At the PBE+D3(BJ) level, TaPt2S4Se2 (P-3m1) shows a density of states within about 0.2 eV of the Fermi energy of 0.330 states/eV per atom.
According to WC, L12 NiFe3 (at the lattice parameters of Fe3Ga) has a density of states within about 0.2 eV of the Fermi energy of 1.264 states/eV per atom, a mean Fermi velocity ⟨v_F⟩ of 2.743 10⁵ m/s, a DOS spin polarization near E_F of -54.76 % and a largest local magnetic moment (spin contribution) of 2.565 Bohr magnetons.
At the PBE level, ReB (Cmcm) shows a density of states within about 0.2 eV of the Fermi energy of 0.466 states/eV per atom and a mean Fermi velocity ⟨v_F⟩ of 5.954 10⁵ m/s.
At the PBEsol level, Co3OsZr2 (R-3m) shows a density of states within about 0.2 eV of the Fermi energy of 1.180 states/eV per atom, a DOS spin polarization near E_F of -7.64 % and a largest local magnetic moment (spin contribution) of 0.348 Bohr magnetons.
According to rev-vdW-DF2, ZrSi4CGe4 (R3m) has a density of states within about 0.2 eV of the Fermi energy of 0.468 states/eV per atom.
According to r2SCAN+rVV10, TiNbS4 (P-3m1) has a density of states within about 0.2 eV of the Fermi energy of 0.386 states/eV per atom.
According to TPSS, bcc strontium has a density of states within about 0.2 eV of the Fermi energy of 1.332 states/eV per atom and a (ρλ)_avg over directions of 31.23 10⁻¹⁶ Ω m².
According to rVV10, Ir2N (P63/mmc) has a density of states within about 0.2 eV of the Fermi energy of 0.943 states/eV per atom.
At the r2SCAN level, TiY2LaO6 (P3m1) shows a density of states within about 0.2 eV of the Fermi energy of 0.226 states/eV per atom, a DOS spin polarization near E_F of 100 % and a largest local magnetic moment (spin contribution) of 0.709 Bohr magnetons.
According to WC, Sn2CuAg5 (Pmm2) (ε_biax = +3% in the (001) plane) has a density of states within about 0.2 eV of the Fermi energy of 0.256 states/eV per atom.
At the PBE level, SnPbGe2 (R3m) (+1% uniaxial strain along [0001]) shows a density of states within about 0.2 eV of the Fermi energy of 0.131 states/eV per atom, an E(ε) − E(0) of 0.631 meV/atom and a longitudinal stress in uniaxial tension (+) or compression (−) of 0.681 GPa.
At the r2SCAN level, a sheet of NbSe2 (+1.5% biaxial strain in its plane) shows a density of states within about 0.2 eV of the Fermi energy of 0.941 states/eV per atom, an E(ε) − E(0) of 5.312 meV/atom and an average in-plane stress (tensile positive) of 1.838 N/m.
At the PBE level, VHf3CN3 (Amm2) shows a density of states within about 0.2 eV of the Fermi energy of 0.363 states/eV per atom, a DOS spin polarization near E_F of 11.87 % and a largest local magnetic moment (spin contribution) of 0.950 Bohr magnetons.
According to r2SCAN, Th2SbN2 (I4/mmm) (-3% equibiaxial strain in (001), other strain components zero) has a density of states within about 0.2 eV of the Fermi energy of 0.181 states/eV per atom, an E(ε) − E(0) of 30.92 meV/atom and a mean in-plane stress σ_∥ (positive = tensile) of -7.681 GPa.
At the PBEsol level, AlB2-type yttrium disilicide (ε_biax = +3% in the (0001) plane) shows a density of states within about 0.2 eV of the Fermi energy of 0.569 states/eV per atom, an E(ε) − E(0) of 19.48 meV/atom and a mean in-plane stress σ_∥ (positive = tensile) of 5.398 GPa.
According to r2SCAN, SnTaS3Te (P3m1) has a density of states within about 0.2 eV of the Fermi energy of 0.457 states/eV per atom.